{"formula": "ScCo2C", "sg": "P6222", "case": "at 5 GPa", "xc": "mBEEF", "DOS within ~0.4 eV of EF [states/eV per atom]": 0.771}
{"formula": "Ti2Pt3S4Se6", "sg": "P3m1, No. 156", "case": "pressurized to 8 GPa", "xc": "mBEEF", "DOS within ~0.4 eV of EF [states/eV per atom]": 0.318}
{"formula": "Ti3Ru4Ir2Al3", "sg": "P-3m1, No. 164", "case": "in the Ti3Ru4Ni2Al3 lattice", "xc": "PBEsol", "remark": "doubtful: the average over energy may be far from the value at the Fermi level itself, and can even change the other way", "DOS within ~0.4 eV of EF [states/eV per atom]": 0.481}
{"formula": "Zr2VAl3", "sg": "R-3m, No. 166", "case": "FM", "xc": "PBEsol", "DOS within ~0.4 eV of EF [states/eV per atom]": 0.905, "isotropic shear modulus μ (Hill approximation) [GPa]": 84.60, "Hill-averaged Young's modulus [GPa]": 207.8, "elastic stiffness constant C11 [GPa]": 232.3, "elastic stiffness constant C12 [GPa]": 68.04, "elastic stiffness constant C13 [GPa]": 75.46}
{"formula": "ScCrB4", "sg": "Cmmm, No. 65", "xc": "revTPSS", "DOS within ~0.4 eV of EF [states/eV per atom]": 0.232}
{"formula": "Mo10CuAgAl4", "sg": "I-42m, No. 121", "xc": "N12", "DOS within ~0.4 eV of EF [states/eV per atom]": 0.646}
{"formula": "Ta3NbMo2", "sg": "I4/mmm", "case": "+1% biaxial strain in the (001) plane", "xc": "SG4", "DOS within ~0.4 eV of EF [states/eV per atom]": 0.987, "strain-induced change in total energy [meV per atom]": 3.132, "mean in-plane stress σ∥ (positive = tensile) [GPa]": 3.137}
{"formula": "Ru3CoCu6Al2", "sg": "Cm, No. 8", "case": "+3% strain applied along the [010] axis", "xc": "HSE06", "DOS within ~0.4 eV of EF [states/eV per atom]": 0.354, "spin polarization near EF [%]": -13.50, "maximum local spin moment [Bohr magnetons]": 2.219}